According to SevenNet-0+D3(BJ) (machine-learned potential), BaSrF4 in Fd-3m has a transverse acoustic velocity v_T in polycrystalline form of 2.297 km s⁻¹ and an elastic Debye temperature θ_D of 289.6 K.

At the PBE level, Sc5InN6 in C2/m shows a CBM effective mass of 0.42 m0.